First-principles data

Crystal & Space group & Case & Theory & Remark & Result \\
\hline
CoNiAgAl3 & I4/mmm & - & HISS & - & average volume per atom 13 A^3/atom \\
Al6Co2Rh3Ru & #123 & neutral Co vacancy, 48 atoms per supercell & DFT-r2SCAN & - & average outward displacement of the defect's nearest neighbors -0.019 Å; largest host-atom relaxation distance 0.022 Å \\
(110) elpasolite NiNaRb2F6 surface & - & 5.9 Å thick film & DFT-PBEsol & - & maximum local spin moment 0.773 Bohr magnetons \\
KMgAsO4 & C2 & - & PBEsol+D3(BJ) & - & calculated energy gap 4.0 eV \\
alpha-polonium & - & - & DFT-r2SCAN & - & Poisson's ratio (Voigt–Reuss–Hill average) 0.397 \\
Mg2ScNbO6 & R3 & Sn substituting for Nb, 1 in 4 & DFT-HSE06 & doubtful: it includes the strain energy of another functional's geometry & energy of substitution 7.3 eV \\
RuMgBa2O6 & #225 & Sn-for-Mg substitution, 1-in-4 replacement & HISS & not the ground state & M_tot per cell 10 Bohr magnetons; maximum local spin moment 1.862 Bohr magnetons \\
(11-20) Ir3Si2 surface & #164 & 6.0 Å thick film & DFT-PBEsol & - & calculated energy gap 0.0 eV \\
Ge3Si2 & Imm2 & neutral Ge vacancy (site 3 of 6), 30-atom cell & DFT-PBEsol & - & calculated E_gap (HOMO-LUMO) 0.000 eV \\
Co6BSiGe & #174 & - & DFT-PBEsol & - & mixing enthalpy with respect to P-62m Co6BSi2 and P-62m Co6BGe2 1.918 meV/atom \\
NiCoTi2Si2 & #26 & - & DFT-r2SCAN & - & formation energy per atom -0.8 eV per atom \\
RbLi2InCl6 & R-3 & (11-20) surface, 12.7 Å film & DFT-r2SCAN & - & calculated E_g (direct) 3.910 eV \\